Calculated properties

Within rVV10, Hf3S5Te in R3 is found to have a bulk modulus of 34 GPa.
Within DFT-PBEsol, Hf2MoRu in P4/mmm (remark: without LO-TO splitting) is found to have a top optical phonon of 215 cm-1.
Within MACE-MPA-0 (machine-learned potential), SrLaSi$_2$ in Pmc2$_1$ is found to have an energy of formation of -0.59 eV/atom.
Within DFT (LDA), ScPtNiZn in F222 is found to have a density of states within about 0.4 eV of the Fermi level of 0.449 states/eV per atom.